When the gas-phase dissociative ionization e⁻ + GaH3(py) → GaH3⁺ (as loosely held pieces) + pyridine + 2 e⁻ (py: pyridine) is calculated with CCSD(T)//ωB97X-D3(BJ) (remark: not checked against measurements), the reaction threshold energy from thermochemistry at 0 K is 11.28 eV. We ran DD-PBE0 on one N atom replacing one O atom in a-InGaZnO₄ at a reduced density of 5.53 g/cm³ (original O-site coordination: Ga, Zn and In at 1.86, 1.96 and 2.11 Å, respectively) (remark: a learned potential made the glass; not checked against measurements, and a related check on crystals missed; one site in one model) and found that its transition level (1+/1-) below E_c is 1.34 eV and its transition level (1+/1-) above E_v is 2.44 eV. When a near-interface hydrogen interstitial in HfO₂/SiO₂/strained Si₀.₇₅Ge₀.₂₅(001) (lattice-matched in plane to Si) (0.6 Å into the amorphous SiO2 from interface 4, the lower (001) face of Si0.75Ge0.25 against SiO2, bonded to 2 Si at charge +1, bonded to 1 Si at charge -1, Fermi level at the VBM of Si0.75Ge0.25, against H2 molecules) is calculated with DFT-HSE06 (remark: one site in one model; a lower state of another sort isn't counted; not checked against measurements), the E_form(q = 0) is 1.04 eV. We ran transition-state theory on rev-vdW-DF2//r2SCAN+rVV10 on HfCl4 adsorbed on a full inhibitor layer of acetic acid (bound by AcOH + NH2* → C2H3O2* + NH3; 4.3 per nm²) on a-Si₃N₄ with an areal density of 4.3 per nm² for NH₂ and 4.3 per nm² for NH (A = 1.16 nm² per cell) (remark: not checked against measurements; one patch of a glass that a learned potential made; the slab has a lower form; with estimated vibrations) and found that its Arrhenius E_a for molecular desorption at 250 °C is 1.54 eV, its lg(k_des/s⁻¹), molecular desorption, T = 150 °C is -0.3, its lg(k_des/s⁻¹), molecular desorption, T = 250 °C is 3.2 and its lg(k_des/s⁻¹), molecular desorption, T = 350 °C is 5.5. When a Mn interstitial in monoclinic hafnium oxide (P2₁/c) is calculated with DFT-HSE06 (remark: a lower state may be missing; a charge may not be stable; the carriers may be the host's own; this method missed its lab check), the most positive stable charge state is 4 e. We ran RPBE on r2SCAN+rVV10 geometries on an orthorhombic (Pca2_1) ZrO₂(001) ferroelectric capacitor with C-terminated TaC(111) electrodes at zero bias (abrupt monodomain MFM stack, ferroelectric of 8 cation layers, rs-TaC strained to its lattice, P with respect to cubic fluorite) (remark: not checked against measurements; an electrode reconstructed) and found that its through-thickness electric field in the film (positive along P, negative against it) is 0.2 MV/cm. We ran rev-vdW-DF2 on a 4-layer stack of InSe in AbbA BccB AbbA BccB stacking (sites lettered from the bottom, anions in capitals, doped by two symmetric gates, carriers at 300 K, atoms held fixed) (remark: not checked against measurements) and found that its fraction of the added charge held by layer 3 from the bottom with the stack doped to 1×10¹³ holes per cm² is 0.33, its fraction of the added charge held by layer 4 from the bottom with the stack doped to 1×10¹³ holes per cm² is 0.17, its fraction of the added charge held by layer 1 from the bottom with the stack doped to 0.3×10¹³ holes per cm² is 0.16, its fraction of the added charge held by layer 2 from the bottom with the stack doped to 0.3×10¹³ holes per cm² is 0.33, its fraction of the added charge held by layer 3 from the bottom with the stack doped to 0.3×10¹³ holes per cm² is 0.34 and its fraction of the added charge held by layer 4 from the bottom with the stack doped to 0.3×10¹³ holes per cm² is 0.16. When the SiBr₄/anatase TiO₂(101) adsorption system with a bare substrate (molecularly adsorbed at 0.86 per nm²) is calculated with RPBE-D3//r2SCAN+rVV10 (remark: not checked against measurements; at best metastable, as a reacted form is lower in r2SCAN+rVV10), the E_ad (negative values indicate attraction to the surface) is -0.63 eV. We ran r2SCAN ΔSCF on an O atom (neighbours Ga at 1.87 Å (which has 3 O), Ga at 1.90 Å (5 O), Ga at 1.96 Å (5 O); 3.82 Å from the defect) at an O vacancy holding one H (charge -1; as H on metal; the missing O was bonded to 1 In and 2 Ga; nearest metals Ga at 2.0 Å, In at 2.1 Å, Ga at 2.2 Å, Ga at 2.6 Å and Ga at 3.4 Å) in amorphous In-Ga-Zn-O (In:Ga:Zn = 2:3:1) (remark: not checked against measurements; a learned potential made the glass; it may ionize in a larger cell; metals trap two of the electrons, and in HSE06 such forms are almost never as stable as charge +1; without the cell's charged background, about 0.2 eV higher per unit of positive charge) and found that its ΔBE(O 1s) relative to the O mean in the defect-free film is -0.56 eV. We ran rev-vdW-DF2//r2SCAN+rVV10 on the etch step (*NH)2(*O)SiF + HF(g) + H2O(g) → (*NH)(*O)SiF2···*NH2 + H2O(g) (HF adding across the Si-N back bond, with H2O as the proton's relay; NH in place of two of the site's O neighbours) on OH-terminated α-cristobalite SiO₂(101) (4.9 single silanols/nm²) (surface area of 1.63 nm² per cell) (remark: not checked against measurements; a better way to the gas may need less) and found that its desorption energy of the volatile product is 0.54 eV. When Si₂_ad → 2 Si_ad on Rh(211) is calculated with harmonic transition-state theory on r2SCAN+rVV10//rev-vdW-DF2 (remark: the same calculation in rev-vdW-DF2 missed its lab check on barriers; the barrier may be too low, as DFT didn't follow the whole path; the slab's lower magnetic state isn't used), the log10 of the backward rate constant in site⁻¹ s⁻¹ at 300 °C and unit coverages is 4.5. When a Si interstitial in cubic boron arsenide (F4̄3m) is calculated with DFT-HSE06 (remark: a lower state may be missing; this method missed its lab check), the transition level (2+/0) above E_v is 0.89 eV, the transition level (2+/0) below E_c is 0.93 eV, the acceptor level (0/1-) above E_v is 1.52 eV and the acceptor level (0/1-) below E_c is 0.31 eV. We ran DFT-HSE06 on an O atom (bonded to 3 Al at 1.85 to 1.90 Å; 2.4 Å from the defect's centre; 1.3 Å into the amorphous Al2O3 from the interface at the N face (000-1) of Al0.25Ga0.75N) at an O vacancy (charge +1; spin moment 1 μB; 3.2 Å into the amorphous Al2O3 from the interface at the N face (000-1) of Al0.25Ga0.75N) in a stack of (0001) Al₀.₂₅Ga₀.₇₅N capped with Al₂O₃ (remark: one small model of the interface; the glass has partly ordered) and found that its ground-state IAO charge of O is -0.87 e. We ran binary-encounter-Bethe (BEB) theory on Hartree-Fock orbitals with an ωB97M-V threshold on gaseous ReBr5 (name: rhenium pentabromide) (remark: not checked against measurements; its ionization threshold is unsure; Hartree-Fock's electronic state may differ from DFT's) and found that its Maxwellian-averaged ionization rate coefficient at an electron temperature of 2 eV is 8.3e-16 m³/s, its Maxwellian-averaged ionization rate coefficient at an electron temperature of 3 eV is 6.4e-15 m³/s, its Maxwellian-averaged ionization rate coefficient at an electron temperature of 5 eV is 3.9e-14 m³/s and its Maxwellian-averaged ionization rate coefficient at an electron temperature of 10 eV is 1.9e-13 m³/s. We ran DFT-r2SCAN on H at an interstitial site in amorphous In-Ga-Zn oxide (In:Ga:Zn = 10:1:1 at. ratio) (charge +1, hydroxyl O bonded to In at 2.25, 2.27 and 2.28 Å, next O at 1.89 Å from H) (remark: a learned potential made the glass; this method's wavenumbers just missed their lab check) and found that its harmonic ν(O-H) is 3392 1/cm, its d_O-H is 0.983 Å and its Bader charge of H is 0.62 e. We ran transition-state theory with Eckart tunneling on PBE0-D3(BJ)//ωB97X-D3(BJ) on the gas-phase protolysis NiCp2 + CH3OH → Ni(CH3O)Cp + CpH (remark: the same calculation in ωB97M-V missed its lab check on rates) and found that its log10 of the high-pressure-limit rate constant (cm³ molecule⁻¹ s⁻¹) at 100 °C is -25.7, its log10 of the high-pressure-limit rate constant (cm³ molecule⁻¹ s⁻¹) at 200 °C is -23.1, its log10 of the high-pressure-limit rate constant (cm³ molecule⁻¹ s⁻¹) at 300 °C is -21.4 and its log10 of the high-pressure-limit rate constant (cm³ molecule⁻¹ s⁻¹) at 400 °C is -20.2.